Simulation summary

With HSE06-D3(BJ)//r2SCAN+rVV10 with a ωB97M-V cluster correction, we obtain for the etch step (*Si)3Si(OCH3) + H2O(g) → (*Si)2Si(OCH3)(OH) + *SiH (H2O breaking the Si-Si back bond) on Si(111), with one H on each top Si atom (1.15 nm² cell) (remark: r2SCAN+rVV10 missed its lab check on barriers) an E(TS) − E(adsorbed reactants) of 2.02 eV, a transition state energy ETS referenced to the free reactants of 1.77 eV and a reverse activation barrier of 1.88 eV. Calculations on the ligand transfer F* + SiCl(CH3)3 → Cl* + SiF(CH3)3, which hands Cl to a top Al atom (originally bonded to 2 O and 2 F) on fluorinated α-Al2O3(0001), with 10.2 F per nm² (1.37 nm² cell) with HSE06-D3(BJ)//r2SCAN+rVV10 (remark: r2SCAN+rVV10 missed its lab check on barriers; the starting site has a lower form) yield a forward activation barrier starting from the adsorbed reactant of 0.51 eV, an apparent activation barrier relative to the separated reactants of -0.36 eV and a barrier for the reverse step, starting from the adsorbed products of 0.74 eV. With HSE06-D3(BJ)//r2SCAN+rVV10, we obtain for the etch step (*Ge)GeBr3 → *GeBr + GeBr2(g) (GeBr2 leaving) on H-terminated Ge(111) (one H per surface Ge atom) (lateral cell size: 1.25 nm²) (remark: r2SCAN+rVV10 missed its lab check on barriers) an activation energy Ea of 1.11 eV and an overall energy barrier (largest increase from any state to a subsequent one, including desorption) of 1.27 eV. With rev-vdW-DF2//r2SCAN+rVV10, we obtain for the etch step (*Si)3CH + Cl(g) → (*Si)3C• + HCl(g) (Cl• taking H) on 4H-SiC(000-1) with every top-layer C atom bearing a single H (in-plane supercell area: 0.98 nm2) (remark: r2SCAN+rVV10 missed its lab check on barriers; no saddle was found; on the hexagonally stacked one of this polytype's two terraces; semilocal DFT tends to lower or remove radicals' barriers; the gas has taken charge in one state, which semilocal DFT tends to put too low) a forward activation barrier starting from the adsorbed reactant of 1.15 eV. Calculations on the etch step *AlCl + HCl(g) → *AlCl-Cl + H (on 1 N), where Cl is shared with Al (HCl splitting its H-Cl bond; once the site has reacted with 1 HCl) on AlN(10-10) (clean surface) (lateral cell size: 0.93 nm²) with rev-vdW-DF2//r2SCAN+rVV10 (remark: not checked against measurements; a barrierless path may exist; a higher saddle may lie on the way; the molecule first splits at other atoms; the saddle covers only a later part of the step) yield an activation energy barrier with the start of the path taken as zero of 0.26 eV and a transition state energy ETS referenced to the free reactants of -2.74 eV. Calculations on the ligand transfer F* + Ga(CH3)3 → CH3* + GaF(CH3)2, which hands CH3 to a top Sc atom (originally bonded to 5 F) on ScF3(100) surface at its five-coordinated site (in-plane supercell area: 1.62 nm2) with r2SCAN+rVV10 (remark: this method missed its lab check on barriers; a lower path may exist) yield a forward activation barrier starting from the adsorbed reactant of 1.15 eV, an apparent activation barrier relative to the separated reactants of -0.29 eV, a barrier for the reverse step, starting from the adsorbed products of 0.15 eV and an overall barrier including desorption (largest rise from any state to a later one) of 2.85 eV. With rev-vdW-DF2//r2SCAN+rVV10, we obtain for the etch step SOCl2(g) → Cl (on 1 Ge) + SOCl (on 1 Ge and 1 O) (SOCl2 breaking its S-Cl bond) on bare rutile GeO2(110) (1.07 nm² cell) (remark: not checked against measurements; sensitive to the slab's thickness) an E(TS) − E(adsorbed reactants) of 0.01 eV, a transition state energy ETS referenced to the free reactants of -0.87 eV, a reverse activation barrier of 0.54 eV and a largest energy rise from any state to a later one on the reaction profile (overall barrier) of 0.01 eV. With ωB97M-V//r2SCAN+rVV10 with a CCSD(T) cluster correction, we obtain for the reaction O-H* + Si2Cl6 → O-Si(SiCl3)Cl2* + HCl (first ligand exchange; SiCl3 = trichlorosilyl) on α-quartz SiO2(0001) with 9.7 geminal silanol groups per nm² (1.44 nm² simulation cell) (remark: r2SCAN+rVV10 missed its lab check on barriers; a higher saddle may lie on the way; the saddle covers only part of the step) a surface reaction barrier from the adsorbed reactant, E_act of 1.10 eV, a relative energy of the transition state (zero = separated reactants) of 0.51 eV, a ΔE‡_rev (adsorbed products) of 1.13 eV and an overall energy barrier including desorption (largest rise from any state to a later one) of 1.10 eV. Calculations on the reaction F* + H* → HF(g) (recombinative desorption) at two top atoms that face each other across a trough (Ge-F and Ge-H) on hydrogen-passivated silicon (110) surface outside the reaction site (1.25 nm² simulation cell) with RPBE//r2SCAN+rVV10 (remark: r2SCAN+rVV10 missed its lab check on barriers) yield an energy barrier of 1.65 eV, a ΔE‡_rev (adsorbed products) of -0.01 eV and an overall energy barrier including desorption (largest rise from any state to a later one) of 1.70 eV. Calculations on the etch step *Mg + *OH + HF(g) → *Mg-F + H2O(g) (HF turning OH into H2O) on hydroxylated MgO(111), with 13.1 bridging OH per nm² (0.91 nm² cell) with HSE06-D3(BJ)//r2SCAN+rVV10 (remark: not checked against measurements; the saddle may be that of another motion) yield an E(TS) − E(adsorbed reactants) of 1.16 eV, a transition state energy ETS referenced to the free reactants of 0.31 eV and a ΔE‡_rev (adsorbed products → TS) of 1.79 eV. Calculations on the etch step (*N)SiF3 + CH3F(g) → *N(CH3) + SiF4(g) (CH3F breaking the last Si-N back bond; once the site has reacted with 2 HF) on amorphous Si3N4 with 4.3 F and 4.3 NH per nm² (at the Si that starts bonded to F at 1.57, F at 1.58, F at 1.58 and N at 1.67 Å, whose 1.67 Å bond breaks, 1.16 nm² cell) with RPBE//r2SCAN+rVV10 (remark: r2SCAN+rVV10 missed its lab check on barriers; its edge-sharing tetrahedra may be unusually reactive; one patch of a glass that a learned potential made; one site of one small amorphous model; the surface is metastable, as it has a lower form) yield an E(TS) − E(adsorbed reactants) of 2.96 eV, a transition state energy ETS referenced to the free reactants of 2.97 eV and a ΔE‡_rev (adsorbed products → TS) of 3.68 eV. With r2SCAN on r2SCAN+rVV10 geometries, we obtain for the reaction Nb-O + CH3OH → Nb-OCH3 + H-O of one molecule with one Nb-O bond in glassy Nb2O5 (attack on the Nb of an NbO5 unit at one 3.39 Å bond chosen for a low saddle point, leaving O shared by 2 Nb at 113° and 134° to that bond) (remark: barely checked against measurements; a learned potential made the glass; other bonds change too; probably about 0.2 eV too low, to judge by coupled cluster on molecules; the search is unsure in glasses with a metal; the attacked bond doesn't fully break) a barrier height from the molecule's lowest-energy configuration adjacent to the bond of 0.28 eV. Calculations on the reaction Ga(CH3)3(g) → Ga(CH3)2* + CH3* (dissociative adsorption; Ga(CH3)2 goes to the N atom and CH3 to the Ga atom) at two bonded surface atoms (bare Ga and bare N) on clean In0.25Ga0.75N(10-10) surface (1.39 nm² simulation cell) with HSE06-D3(BJ)//r2SCAN+rVV10 (remark: r2SCAN+rVV10 missed its lab check on barriers; a barrierless path may exist; one random arrangement of the alloy; the saddle may be that of another motion) yield a surface reaction barrier from the adsorbed reactant, E_act of 0.03 eV, a relative energy of the transition state (zero = separated reactants) of -1.90 eV and a barrier for the reverse reaction of 0.78 eV. With r2SCAN+rVV10, we obtain for the reaction Ta-O + CH3OH → Ta-OCH3 + H-O of one molecule with one Ta-O bond in glassy Ta2O5 (bond with min. ETS among those tested) (remark: barely checked against measurements; a learned potential made the glass; probably about 0.2 eV too low, to judge by coupled cluster on molecules; the search is unsure in glasses with a metal; the attacked bond doesn't fully break) a barrier height from the molecule's lowest-energy configuration adjacent to the bond of 0.38 eV. With ωB97M-V//r2SCAN+rVV10, we obtain for the ligand transfer F* + SiBr4 → Br* + SiFBr3, which hands Br to a top Li atom (originally bonded to 5 F) on LiF(100) facet (in-plane supercell area: 1.18 nm2) (remark: r2SCAN+rVV10 missed its lab check on barriers; the saddle may be that of another motion) a forward activation barrier starting from the adsorbed reactant of 0.90 eV, an apparent activation barrier relative to the separated reactants of 0.46 eV, a barrier for the reverse step, starting from the adsorbed products of 1.21 eV and an overall barrier including desorption (largest rise from any state to a later one) of 0.90 eV. Calculations on the ligand transfer O* + SF4 → O-SF3* + F*, which hands F to a top La atom (originally bonded to 6 O) on La2O3(0001) (hexagonal, bare surface) (in-plane supercell area: 1.20 nm2) with RPBE//r2SCAN+rVV10 (remark: not checked against measurements) yield a forward activation barrier starting from the adsorbed reactant of 0.01 eV, an apparent activation barrier relative to the separated reactants of -0.38 eV and a reverse activation barrier, Ea,rev of 0.45 eV.